Compound, Symmetry, Case, Theory, Result, expt.
O4ScV, #12, -, r²SCAN+rVV10, ρ 3.55 g/cm^3; formation energy with respect to competing phases 95 meV per atom; cohesive energy Ec 6.50 eV/atom, O4ScV (I41/amd): density 3600 kg/m³
Au2MoSi5W2 (001) surface, #59, another cut, r2SCAN meta-GGA, surface energy per unit area 1.20 J/m², -
AsLiPtS2, #4, -, rev-vdW-DF2, average volume per atom 20.8 Å3/atom, -
Al8As6S3 (010) surface, #36, -, r²SCAN+rVV10, surface energy per unit area 0.67 J/m², -
Cs2O3Th, #12, -, r²SCAN+rVV10, ρ 6.87 g/cm^3; formation energy with respect to competing phases -5 meV per atom; cohesive energy Ec 5.50 eV/atom, Cs2O3Th (cubic): density 6.349 g/cm³ (theoretical (X-ray) density)
Cu3Ga3Se2Te4, #5, -, r²SCAN+rVV10, average volume per atom 25.1 Å3/atom, -
Mg2Se8Sn3, #212, -, r²SCAN+rVV10, average volume per atom 26.4 Å3/atom, -
Co3Fe6Pd, #123, -, r2SCAN meta-GGA, E_form -0.14 eV/atom, -